| formula | symmetry | case | method | remark | result |
|---|---|---|---|---|---|
| cubic Y2O3 | Ia-3 | Al on Y's site next to interstitial O, charge 0, C1 symmetry, local vibrational mode: the highest of 2, mainly a stretch of O-O | PBEsol at r2SCAN's lattice | its lab check passed, but had no case like this | harmonic vibrational frequency 863 cm^-1 |
| amorphous indium-gallium oxide (1:2 In:Ga) | - | O atom (bonded to 1 In and 2 Ga; 2.59 Å from the defect) at an O vacancy with one H 3.6 Å away (charge -1; as H on metal; the missing O was bonded to 1 In and 2 Ga; the metals nearest to the vacant site are In at 1.5 Å, Ga at 1.7 Å, In at 2.5 Å, Ga at 3.0 Å and Ga at 3.3 Å) | r²SCAN | such values missed their lab check; a learned potential made the glass; metals trap two of the electrons, and in HSE06 such forms are almost never as stable as charge +1; the sign means little, as η is near 1 | C_Q (e²qQ/h) of ¹⁷O 3.92 MHz; quadrupolar asymmetry 0.90 |
| bixbyite In2O3 | Ia-3 | Os on In's site, on the In site with 6 O neighbours at a mean 2.18 Å, net spin 2 μB at charge +3 and 3 μB at charge +2, in a metastable form at charge +3 | r²SCAN | one charge would lose its carrier to a band; from an extrapolated curve; such values missed their lab check | energy released on relaxing charge state +3 from the equilibrium geometry of charge state +2 to its own 0.58 eV; Huang–Rhys factor S for relaxation in charge state +3 from the geometry of charge state +2 13 |
| the reaction Si2H6* → SiH3SiH2* + H* on Ni/Si-terminated NiSi(111) precovered with 0.6 iPr-dad per nm² | - | 1.54 nm² cell, iPr-dad: 1,4-diisopropyl-1,4-diazabutadiene | optB88-vdW//rev-vdW-DF2 | not checked against measurements; an adsorbed state may be short-lived | reaction energy relative to isolated adsorbed species, without coadsorbate interactions -1.45 eV |
| one additional Rh atom in an amorphous SiOₓ network with x = 1.75 | - | for q = +2, averaged over cells with only the lowest-energy site of each counted | r²SCAN | the glass is a bond-switching model | net spin magnetization 1 μB |
| amorphous HfO2 with 6.7 OH groups/nm² | - | Cl atom (in CH3Cl2Si; bonded to Si; one of 2 alike) of reacted SiMeCl3 (split into CH3Cl2Si (on O) and Cl (on Hf)), coverage = 0.84/nm2 | PBEsol ΔSCF on r2SCAN+rVV10 geometries | not checked against measurements; one small patch, and a learned potential made the glass; other products may be lower | core-level Cl 2p3/2 binding-energy shift (relative to Cl bonded to Si in gaseous SiMeCl3) -1.46 eV |
| α-cristobalite SiO2(101) with a single-silanol density of 4.9 nm⁻² | - | band of the bend of OH bonded to Si (mixed with the Si-O stretch of OH bonded to Si; motion of the slab's own bonds; one mode per cell) at the reacting site before the step O-H* + Hf(NEt2)4 → O-Hf(NEt2)3* + HNEt2, 1.6 nm² surface cell | rev-vdW-DF2 | such values missed their lab check in r2SCAN+rVV10 | harmonic frequency 976 cm^-1 |
| bare (111)-oriented aluminum surface | - | ordered monolayer of the thiol C11H24S (R-SH → RS* + ½ H2, R = undecyl), 4.15 molecules/nm², 2 per cell | rev-vdW-DF2 | this kind of calculation missed its lab check; such tilts were far too large | tail tilt ⟨θ⟩ from the surface normal 42 deg |
| amorphous Ga-Zn oxide (Ga:Zn = 1:2) | - | O atom (bonded to 1 Ga and 2 Zn; 2.22 Å from the defect) at interstitial H (charge +1; as a hydroxyl; nearest metals Zn at 2.5 Å, Ga at 2.5 Å, Zn at 2.6 Å, Zn at 2.9 Å and Zn at 3.1 Å) | r²SCAN | such values missed their lab check; a learned potential made the glass | C_Q (e²qQ/h) of ¹⁷O -4.16 MHz; quadrupolar asymmetry 0.77 |
| bare (110)-oriented tungsten surface | - | surface W atom (bonded to 10 W, and to N of the adsorbate; 0.1 Å above the adsorbate-free surface's top heavy atom; one of 2 alike) beside the adsorbed product of the step SiH3(NiPr2) → SiH3* + NiPr2*, coverage = 0.88/nm2 | r2SCAN ΔSCF on r2SCAN+rVV10 geometries | its lab check passed, but had no case like this; the product may have lower forms | W 4f7/2 core-level binding energy relative to EF (calibrated against one experimental peak) 31.24 eV; W 4f7/2 binding energy shift relative to the substrate peak -0.15 eV; initial-state term of ΔEB(W 4f7/2) relative to the substrate line 0.00 eV; W 4f7/2 final-state shift vs. the substrate line -0.15 eV |
| rutile TiO2 | - | platinum replacing titanium, spin magnetic moments of 1 and 0 μB in charge states +1 and 0, respectively | DD-r2SCAN | depends on the cell's size; the host also self-traps holes; such values missed their lab check | vertical emission energy for radiative hole capture at charge state 0 0.06 eV; vertical photoionization energy for hole emission from charge state +1 1.59 eV |
| amorphous InGaZnO_x (In/Ga/Zn molar ratio 1/4/1) | - | Ga atom (with a share of the trapped electrons; neighbours O at 1.89, 1.94 and 2.01 Å; nearest metal Ga at 2.56 Å; 1.5 Å from the defect) at an O vacancy holding one H (charge -1; as H on metal; the missing O was bonded to 3 Ga and 1 Zn; nearest metals Ga at 1.5 Å, Ga at 1.8 Å, Zn at 2.2 Å, Ga at 2.4 Å and Zn at 3.4 Å) | r²SCAN | a learned potential made the glass; it may ionize in a larger cell; metals trap two of the electrons, and in HSE06 such forms are almost never as stable as charge +1 | ns(defect) − ns(no defect) within the same atom's sphere 0.10 |
| H2O2* → 2 OH* on Cl-precovered Mo(110) (8.9 Cl/nm²) | - | supercell area of 1.12 nm² | harmonic transition-state theory on RPBE//rev-vdW-DF2 | an adsorbed state may be short-lived; only a state on top of the layer, and a chemisorbed one may have been missed; the barrier may be too high, as the path starts above the reactants' lowest state; the layer rearranges into a higher form than its reference, and a lower one may exist; the saddle is mainly another motion than the bond's breaking; the reactant is unbound in this method, so this means little | log10(kf/s⁻¹) at 200 °C -3.1; log10(kf/s⁻¹) at 300 °C -0.6; log10(kf/s⁻¹) at 400 °C 1.1 |
| reaction Ni(EtCp)2* → Ni(cyclo[C(CHCH3)CHCHCHCH])(EtCp)* + H* on Al/Ni-terminated NiAl(110) precovered with 1.8 CH3CH(CH2)CH3 per nm² | - | supercell area of 1.64 nm² | harmonic transition-state theory on optB88-vdW//rev-vdW-DF2 | the same calculation in rev-vdW-DF2 missed its lab check on clean surfaces' barriers; any barrier to entering the layer is left out; may be too fast, as any rise to the separated fragments isn't counted | log10 γ (reaction probability per gas-phase collision with the surface, no blocking by the layer, 300 °C) -0.2 |
| bilayer of WSiGeN4 (N-Si-N-W-N-Ge-N from the bottom) on MoSi2N4 in AbBcBbA BcCaCcB stacking | - | atomic planes listed from the bottom, A/B/C for anions, layers strained to share one in-plane unit cell | r2SCAN+rVV10 | not checked against measurements | energy of the valence band top at the Gamma point measured from the vacuum level above -5.680 eV; fraction of the VBM probability density in layer 1 from the bottom 13 %; fraction of the VBM probability density in layer 2 from the bottom 87 %; CBM energy at the K point referenced to the top-surface vacuum level -4.091 eV; CBM weight on layer 1 from the bottom 100 %; CBM weight on layer 2 from the bottom 0.00 % |
| 4-layer stack of WSi2N4 in AbBcBbA CaAbAaC AbBcBbA BcCaCcB stacking | - | atomic planes listed from the bottom, A/B/C for anions and a/b/c for cations | rev-vdW-DF2 | not checked against measurements | lattice constant (fixed at the monolayer value) 2.909 Å; electrostatic potential offset between vacuum plateaus (top minus bottom) 139.8 mV; vertical 2D polarization (up is positive) 1.238 pC/m |